Computed values

Compound  Symmetry  Case  Functional  Remark  Defect formation energy [eV]
HfTiN  Cmmm  neutral Ti-on-Hf antisite, 24-atom cell, from the pure elements  optB88-vdW  doubtful: it includes the strain energy of another functional's geometry  -0.05
Al2S3  Cc, monoclinic  neutral missing Al atom (v_Al) (site 2 of 2), in the sulfur-rich limit, using a cell of 30 atoms  DFT (PBE)  -  2.26
Hf2TiC3  P-3m1, trigonal  neutral missing C atom (v_C) (next to 6 Hf), 24-atom supercell, referenced to the pure elements  PET-MAD-S 1.6 (machine-learned potential)  -  1.50
ordered Mo0.75W0.25S2  Imm2, orthorhombic  neutral missing S atom (v_S) (site 4 of 4), 24-atom supercell, referenced to the pure elements  rVV10  -  3.22
BiTaS4  Cm, monoclinic  neutral missing Bi atom (v_Bi), 36-atom supercell, referenced to the pure elements  optB88-vdW  doubtful: it includes the strain energy of another functional's geometry  1.73
YScN2  P3m1  neutral Li interstitial, 36-atom cell, from the pure elements  vdW-DF-C09  doubtful: it includes the strain energy of another functional's geometry  1.77
Mg2ZnO3  P-3m1, trigonal  neutral missing O atom (v_O) (next to 3 Mg and 3 Zn), 24-atom supercell, referenced to the pure elements  DFT (PBEsol)  -  5.32
TiN  P63/mmc  neutral Ti vacancy, 36-atom cell, N-rich  DFT (PBE)  doubtful: it includes the strain energy of another functional's geometry  0.83
MgCdF4  P4/mmm  neutral Cd-on-Mg antisite, 24-atom cell, from the pure elements  MACE-MPA-0+D3(BJ) (machine-learned potential)  -  3.73
CdFeO2  R-3m, rhombohedral  neutral missing Cd atom (v_Cd), 28-atom supercell, referenced to the pure elements  DFT (PBE)  -  -1.17
SnSi4C5  I-4m2  neutral Si-on-C antisite (site 1 of 3), 50-atom cell, from the pure elements  PBE+D3(BJ)  doubtful: it includes the strain energy of another functional's geometry  2.82
MgCdZnO3  P3m1  neutral Cd-on-Zn antisite, 24-atom cell, from the pure elements  PBE+D3(BJ)  doubtful: it includes the strain energy of another functional's geometry  1.24